Crystal & Space group & measured & Theory & Heat of formation [eV/atom] \\
\hline
Ba2Al2GeSi & No. 25 & - & DFT (r2SCAN) & -0.52 \\
CsGaSBr2 & No. 33 & - & DFT-PBEsol & -1.21 \\
Th3Mg2Si3 & No. 193 & - & DFT (r2SCAN) & -0.41 \\
BaSr4CaO6 & No. 156 & - & hybrid DFT (HSE06) & -2.73 \\
Ra2Ba3Ge3 & No. 108 & - & DFT (r2SCAN) & -0.57 \\
orthorhombic MgSiN2 & No. 33 & - & DFT (r2SCAN) & -1.37 \\
SrHfP2 & No. 166 & - & HSE06+D3 & -1.42 \\
K2Li3AlSe4 & C222 & - & DFT (r2SCAN) & -1.43 \\
TlBH4 & No. 129 & - & r²SCAN+rVV10 & -0.08 \\
Ac3Sn & No. 221 & - & DFT (r2SCAN) & -0.40 \\
KCd2AlO4 & No. 121 & - & DFT (r2SCAN) & -1.96 \\
Li6B2H & P-6m2 & - & DFT-PBE & -0.13 \\
ScSbO4 & No. 13 & - & hybrid DFT (HSE06) & -2.41 \\
NaBO2 & No. 167 & NaBO2 (trigonal, R-3c): formation enthalpy = -976 kJ/mol, or -2.53 eV/atom (298 K) & DFT (r2SCAN) & -2.34 \\
LiSn & No. 51 & LiSn (ζ): formation enthalpy = -70.2 kJ/mol & r²SCAN+rVV10 & -0.33 \\
Ga2BAs2O8(AsO4) & No. 82 & - & hybrid DFT (HSE06) & -1.61 \\
Li6PCl3 & No. 156 & - & DFT (r2SCAN) & -1.52 \\
Hg2Sb3Br & No. 15 & - & r²SCAN+rVV10 & -0.17 \\
TiCuSi & Pnma & - & r²SCAN+rVV10 & -0.58 \\
MnPS3 & No. 12 & - & r²SCAN+rVV10 & -0.67 \\
Lu2MgPo4 & No. 10 & - & r²SCAN+rVV10 & -1.03 \\
NbMoO5(OH) & Pc & - & r²SCANh & -2.20 \\
Na2Zn2O3 & No. 12 & - & DFT (r2SCAN) & -1.56 \\
LiYSiO4 & No. 33 & - & DFT (r2SCAN) & -3.25 \\
PbSn2As3 & No. 12 & - & r²SCAN+rVV10 & -0.01 \\
Pd4PbSb2As & No. 44 & - & r²SCAN+rVV10 & -0.39 \\
Tl2Cu2TiSe4 & No. 132 & - & DFT (r2SCAN) & -0.73 \\
Na2Sn2O3 & P1 & - & DFT (r2SCAN) & -1.54 \\
PtBr2 & Pnnm & PtBr2 (phase not stated): formation enthalpy = -82 kJ/mol (298 K) & rev-vdW-DF2 & -0.14 \\
TiOsS & No. 216 & - & DFT-PBEsol & -0.28 \\
HgI2 & Pna21 & HgI2 (red α, tetragonal, P42/nmc): formation enthalpy = -105.4 kJ/mol & r²SCAN+rVV10 & -0.32 \\
antiperovskite Li3OBr & - & - & r²SCAN+D4 & -1.87 \\